First-principles data

According to DFT (r2SCAN), MnIrAl (I4/mmm, #139) has a modulus of rigidity (G) of 91 GPa and a Young's modulus of 230 GPa. According to r2SCAN+U, FeSbO3 (Cmc21) has a modulus of rigidity (G) of 40 GPa and a Young's modulus of 102 GPa. According to r2SCAN+rVV10, CsMn2TlSb2 (P4mm) has a modulus of rigidity (G) of 10 GPa and a Young's modulus of 25 GPa. According to r2SCAN+U, MnFe6In3GaTiO18 (Pnn2, #34) has a modulus of rigidity (G) of 73 GPa and a Young's modulus of 193 GPa. At the r2SCAN+rVV10 level, CuS2 (copper disulphide) (P-421m, #113) shows a modulus of rigidity (G) of 22 GPa and a Young's modulus of 55 GPa. According to DFT (r2SCAN), Mn6Si2B (P-62m, #189) has a modulus of rigidity (G) of 104 GPa and a Young's modulus of 248 GPa. At the DFT (r2SCAN) level, ThFe2GeC (Cmcm) shows a modulus of rigidity (G) of 82 GPa and a Young's modulus of 207 GPa. According to DFT (r2SCAN), FeIr3 (I4/mmm, #139) has a modulus of rigidity (G) of 168 GPa and a Young's modulus of 426 GPa. According to DFT (r2SCAN), GdY3COCl4 (P3m1, #156) has a modulus of rigidity (G) of 16 GPa and a Young's modulus of 39 GPa. At the DFT-PBEsol level, ThTe2 (thorium ditelluride) (P-62m, #189) shows a modulus of rigidity (G) of 28 GPa and a Young's modulus of 76 GPa. At the r2SCAN+rVV10 level, Cs4Rb4AuTl6In5 (R-3) shows a modulus of rigidity (G) of 8 GPa and a Young's modulus of 21 GPa. At the DFT (r2SCAN) level, W3CrPt8 (Pmmm, #47) shows a modulus of rigidity (G) of 132 GPa and a Young's modulus of 344 GPa. According to DFT (r2SCAN), AlSi2C2N (Cmc21, #36) has a modulus of rigidity (G) of 173 GPa and a Young's modulus of 411 GPa. At the r2SCAN+U level, CaCu3Re4O12 (Im-3, #204) shows a modulus of rigidity (G) of 87 GPa and a Young's modulus of 234 GPa. At the DFT (r2SCAN) level, Th2ScCPO2 (R3m, #160) shows a modulus of rigidity (G) of 67 GPa and a Young's modulus of 172 GPa. According to DFT-PBEsol, Li2SrNiCuN2 (I-4m2, #119) has a modulus of rigidity (G) of 49 GPa and a Young's modulus of 125 GPa. According to DFT (r2SCAN), CuBeTiPN4 (I-4, #82) has a modulus of rigidity (G) of 90 GPa and a Young's modulus of 235 GPa. At the r2SCAN+rVV10 level, LiHg4SbTe3 (P-43m, #215) shows a modulus of rigidity (G) of 13 GPa and a Young's modulus of 36 GPa. According to r2SCAN+D4, La4SbO4I (C2/m, #12) has a modulus of rigidity (G) of 35 GPa and a Young's modulus of 89 GPa. At the DFT (r2SCAN) level, Zr3Fe2CoSn3 (P-62m, #189) shows a modulus of rigidity (G) of 68 GPa and a Young's modulus of 173 GPa. According to DFT (r2SCAN), VPd2 (Pnma, #62) has a modulus of rigidity (G) of 75 GPa and a Young's modulus of 197 GPa. At the DFT-PBEsol level, Ti7Mn8Ga (Pm-3m, #221) shows a modulus of rigidity (G) of 74 GPa and a Young's modulus of 194 GPa. According to DFT (r2SCAN), PbAl2O4 (lead aluminate) (Ama2, #40) has a modulus of rigidity (G) of 41 GPa and a Young's modulus of 105 GPa. At the DFT (r2SCAN) level, MgNiAs (Pnma, #62) shows a modulus of rigidity (G) of 35 GPa and a Young's modulus of 95 GPa. At the r2SCAN+rVV10 level, ZrSn2O4 (P4/nmm) shows a modulus of rigidity (G) of 48 GPa and a Young's modulus of 118 GPa. According to DFT (r2SCAN), Ta2B (ditantalum boride) (I4/mcm, #140) has a modulus of rigidity (G) of 193.3 GPa and a Young's modulus of 465 GPa. At the DFT (r2SCAN) level, Li4ZnBeO4 (I-42m) shows a modulus of rigidity (G) of 79 GPa and a Young's modulus of 195 GPa. At the DFT (r2SCAN) level, half-Heusler MgCuSn shows a modulus of rigidity (G) of 39 GPa and a Young's modulus of 100 GPa. According to r2SCAN+rVV10, LiGeSe (C2/c) has a modulus of rigidity (G) of 21 GPa and a Young's modulus of 53 GPa. According to DFT (r2SCAN), MnFeSc2O6 (P31m, #157) has a modulus of rigidity (G) of 79 GPa and a Young's modulus of 209 GPa. At the DFT (r2SCAN) level, Ag2Se (disilver selenide) (C2/m, #12) shows a modulus of rigidity (G) of 6 GPa and a Young's modulus of 16 GPa. At the DFT (r2SCAN) level, Mn3RuSi (P4/nmm) shows a modulus of rigidity (G) of 78 GPa and a Young's modulus of 190 GPa.